Calculated properties

Crystal & System & Theory & Remark & Result \\
\hline
substitutionally doped 2H-WSe₂ (P63/mmc, Cl on Se, site fraction 6.25%, N_Cl = 2.0×10²¹ cm⁻³) & layered bulk, neutral dopants in a periodic supercell, undoped r2SCAN+rVV10 lattice parameters, without SOC & TASK on r2SCAN+rVV10 geometries & the same calculation in HSE06 missed its lab check & optical effective mass of the undoped host in the rigid-band approximation at the same electron concentration 0.641 m0; bare plasma frequency ωp of the pristine host under rigid-band n-type doping to the same carrier density 2.08 eV \\
2H-WS₂ (space group P63/mmc) with V replacing 3.12% of the W atoms (5.7×10²⁰ cm⁻³) & layered bulk, neutral dopants in a periodic supercell, undoped r2SCAN+rVV10 lattice parameters, without SOC & TASK on r2SCAN+rVV10 geometries & the same calculation in HSE06 missed its lab check & m_opt (pristine host, rigid-band model, equal hole density) 0.740 m0; unscreened intraband plasma energy ħω_p of the dopant-free host with the Fermi level rigidly shifted to the same hole density 1.04 eV \\
Ga-site-doped GaP (F-43m) with 7.7×10²⁰ Cd atoms per cm³ (3.12% of that sublattice) & periodic charge-neutral doping, pristine r2SCAN lattice constants, SOC not included & TASK on r2SCAN geometries & the same calculation in HSE06 missed its lab check & m_opt (pristine host, rigid-band model, equal hole density) 0.436 m0; unscreened intraband plasma energy ħω_p of the dopant-free host with the Fermi level rigidly shifted to the same hole density 1.56 eV \\
2H-WSe2 (P63/mmc) with Sb on 2.08% of the Se sites (6.7×10²⁰ cm⁻³) & bulk layered crystal, periodic array of neutral dopants, at the undoped r2SCAN+rVV10 lattice, no spin-orbit coupling & TASK on r2SCAN+rVV10 geometries & the same calculation in HSE06 missed its lab check; the sampled k-points may miss some valleys & m*_opt (undoped host + jellium, same hole concentration) 0.817 m0; unscreened free-carrier plasma energy of the dopant-free host under p-type jellium doping to the same carrier concentration 1.06 eV \\
2H-WSe₂ (space group P63/mmc) with Br replacing 1% of the Se atoms (3.2×10²⁰ cm⁻³) & layered bulk, neutral dopants in a periodic supercell, undoped r2SCAN+rVV10 lattice parameters, without SOC & LAK on r2SCAN+rVV10 geometries & the same calculation in HSE06 missed its lab check & optical effective mass of the undoped host in the rigid-band approximation at the same electron concentration 0.542 m0; bare plasma frequency ωp of the pristine host under rigid-band n-type doping to the same carrier density 0.906 eV \\
GaAlAs₂ (space group P-4m2) in which Zn replaces 6.25% of the Ga atoms (6.8×10²⁰ cm⁻³) & non-SOC calculation, ordered alloy host at its undoped r2SCAN lattice constants, periodic neutral impurity array & TASK on r2SCAN geometries & the same calculation in HSE06 missed its lab check & m_opt (pristine host, rigid-band model, equal hole density) 0.479 m0; unscreened intraband plasma energy ħω_p of the dopant-free host with the Fermi level rigidly shifted to the same hole density 1.40 eV \\
B-site-doped BAs (F-43m) with 5.7×10²⁰ Zn atoms per cm³ (1.56% of that sublattice) & periodic charge-neutral doping, pristine r2SCAN lattice constants, SOC not included & r2SCAN meta-GGA & the same calculation in HSE06 missed its lab check & m_opt (pristine host, rigid-band model, equal hole density) 0.327 m0; unscreened intraband plasma energy ħω_p of the dopant-free host with the Fermi level rigidly shifted to the same hole density 1.55 eV \\
2H-WSe₂ (space group P63/mmc) with Br replacing 1.56% of the Se atoms (5.0×10²⁰ cm⁻³) & layered bulk, neutral dopants in a periodic supercell, undoped r2SCAN+rVV10 lattice parameters, without SOC & r2SCAN on r2SCAN+rVV10 geometries & the same calculation in HSE06 missed its lab check & optical effective mass of the undoped host in the rigid-band approximation at the same electron concentration 0.563 m0; bare plasma frequency ωp of the pristine host under rigid-band n-type doping to the same carrier density 1.11 eV \\
2H-WSe₂ (space group P63/mmc) with Cl replacing 2.08% of the Se atoms (6.7×10²⁰ cm⁻³) & layered bulk, neutral dopants in a periodic supercell, undoped r2SCAN+rVV10 lattice parameters, without SOC & HSE06 on r2SCAN+rVV10 geometries & this method missed its lab check & optical effective mass of the undoped host in the rigid-band approximation at the same electron concentration 0.534 m0; bare plasma frequency ωp of the pristine host under rigid-band n-type doping to the same carrier density 1.32 eV \\
InAlP₂ (space group P-4m2) in which Zn replaces 3.12% of the In atoms (3.4×10²⁰ cm⁻³) & non-SOC calculation, ordered alloy host at its undoped r2SCAN lattice constants, periodic neutral impurity array & r2SCAN meta-GGA & the same calculation in HSE06 missed its lab check & m_opt (pristine host, rigid-band model, equal hole density) 0.589 m0; unscreened intraband plasma energy ħω_p of the dopant-free host with the Fermi level rigidly shifted to the same hole density 0.893 eV \\
Ga-site-doped GaP (F-43m) with 7.7×10²⁰ Si atoms per cm³ (3.12% of that sublattice) & periodic charge-neutral doping, pristine r2SCAN lattice constants, SOC not included & TASK on r2SCAN geometries & the same calculation in HSE06 missed its lab check & optical effective mass of the undoped host in the rigid-band approximation at the same electron concentration 0.402 m0; bare plasma frequency ωp of the pristine host under rigid-band n-type doping to the same carrier density 1.63 eV \\
Al-site-doped AlSb (F-43m) with 2.7×10²⁰ Zn atoms per cm³ (1.56% of that sublattice) & regular array of uncharged dopant atoms, r2SCAN+rVV10-optimized cell of the undoped host, spin-orbit effects omitted & r2SCAN meta-GGA & the same calculation in HSE06 missed its lab check & m_opt (pristine host, rigid-band model, equal hole density) 0.400 m0; unscreened intraband plasma energy ħω_p of the dopant-free host with the Fermi level rigidly shifted to the same hole density 0.960 eV \\
InAlP₂ (P-4m2) with 1.56% of the P sites occupied by Te (3.4×10²⁰ cm⁻³) & non-SOC calculation, ordered alloy host at its undoped r2SCAN lattice constants, periodic neutral impurity array & TASK on r2SCAN geometries & the same calculation in HSE06 missed its lab check & optical effective mass of the undoped host in the rigid-band approximation at the same electron concentration 0.504 m0; bare plasma frequency ωp of the pristine host under rigid-band n-type doping to the same carrier density 0.965 eV \\
GaP (F-43m) with Zn on 6.25% of the Ga sites (1.5×10²¹ cm⁻³) & periodic array of neutral dopants, at the undoped r2SCAN lattice, no spin-orbit coupling & TASK on r2SCAN geometries & the same calculation in HSE06 missed its lab check & m_opt (pristine host, rigid-band model, equal hole density) 0.461 m0; unscreened intraband plasma energy ħω_p of the dopant-free host with the Fermi level rigidly shifted to the same hole density 2.15 eV \\
Si₃Ge (space group P-4m2) in which B replaces 1.04% of the Si atoms (3.8×10²⁰ cm⁻³) & ordered alloy, neutral dopants repeated periodically, site with 4 Si neighbors, r2SCAN lattice constants of the undoped host, site symmetry -42m, SOC neglected & HSE06 on r2SCAN geometries & this method missed its lab check; another form is close in energy, and other methods may prefer it & m_opt (pristine host, rigid-band model, equal hole density) 0.331 m0; unscreened intraband plasma energy ħω_p of the dopant-free host with the Fermi level rigidly shifted to the same hole density 1.25 eV \\
2H-MoTe₂ (space group P63/mmc) with V replacing 3.12% of the Mo atoms (4.1×10²⁰ cm⁻³) & layered bulk, neutral dopants in a periodic supercell, undoped r2SCAN+rVV10 lattice parameters, without SOC & r2SCAN on r2SCAN+rVV10 geometries & the same calculation in HSE06 missed its lab check & m_opt (pristine host, rigid-band model, equal hole density) 1.33 m0; unscreened intraband plasma energy ħω_p of the dopant-free host with the Fermi level rigidly shifted to the same hole density 0.649 eV \\